With GGA-PBE, we obtain for SnGe3 in R3m (under +3% shear between [0001] and [1-100]) a density of states within about 0.2 eV of the Fermi level of 0.081 states/eV per atom, an energy relative to the unstrained cell of 2.293 meV/atom and a shear stress of 0.893 GPa.
Calculations on Hf4CN3 in R-3m with r²SCAN+rVV10 yield a density of states within about 0.2 eV of the Fermi level of 0.259 states/eV per atom.
Calculations on Cu2FeSnSe4 in I-42m with GGA-PBEsol yield a density of states within about 0.2 eV of the Fermi level of 0.455 states/eV per atom, a spin polarisation near the Fermi level of -44.62 % and a largest spin moment on one atom of 2.981 μB.
With r²SCAN, we obtain for TiSe in P63/mmc a density of states within about 0.2 eV of the Fermi level of 0.528 states/eV per atom.
Calculations on YSe in Fm-3m (on the lattice of YS) with GGA-PBE yield a density of states within about 0.2 eV of the Fermi level of 0.442 states/eV per atom and a mean Fermi velocity of 9.302 10⁵ m/s.
With LDA, we obtain for BiSe in P21/c a density of states within about 0.2 eV of the Fermi level of 0.332 states/eV per atom, a shear modulus (Hill average) of 13.21 GPa, a Young's modulus (Hill average) of 35.34 GPa, an energy relative to the P-3m1 structure of 141.7 meV/atom, a Poisson's ratio (Hill average) of 0.337 and a longitudinal speed of sound in a polycrystal of 2.558 km/s.
Calculations on WGeV in I4mm with PW91 yield a density of states within about 0.2 eV of the Fermi level of 0.961 states/eV per atom and a mean Fermi velocity of 3.267 10⁵ m/s.
Calculations on Ir2Pt2GeSi3 in Pm (+2% biaxial strain in the (001) plane, other dimensions held) with r²SCAN yield a density of states within about 0.2 eV of the Fermi level of 0.141 states/eV per atom, an energy relative to the unstrained cell of 16.29 meV/atom and a mean in-plane stress, positive in tension of 8.340 GPa.
With LDA, we obtain for TiS2 in P-3m1 ((0001)-plane biaxial strain: -1.5%) a density of states within about 0.2 eV of the Fermi level of 0.231 states/eV per atom, a mean Fermi velocity of 4.173 10⁵ m/s, an energy relative to the unstrained cell of 4.805 meV/atom and a mean in-plane stress, positive in tension of -2.904 GPa.
With BLYP, we obtain for ZrTiSi2 in P21/m a density of states within about 0.2 eV of the Fermi level of 0.301 states/eV per atom.
Calculations on CsCl-type ZrCu (+1.5% biaxial strain in (001), no Poisson relaxation) with r²SCAN yield a density of states within about 0.2 eV of the Fermi level of 1.431 states/eV per atom, a mean Fermi velocity of 2.802 10⁵ m/s, an energy relative to the unstrained cell of 5.679 meV/atom and a mean in-plane stress, positive in tension of 3.586 GPa.
Calculations on TiTaMo2 in Imm2 ((100)-plane biaxial strain: +3%) with GGA-PBEsol yield a density of states within about 0.2 eV of the Fermi level of 0.820 states/eV per atom, a mean Fermi velocity of 4.512 10⁵ m/s, an energy relative to the unstrained cell of 30.19 meV/atom and a mean in-plane stress, positive in tension of 10.28 GPa.